We ran r²SCAN on LuMgPb (space group I4/mmm) and found that its energy of formation is -0.44 eV per atom.
When Fe₃Pt (space group P4/mmm) is calculated with r²SCAN, the energy of formation is -0.18 eV per atom.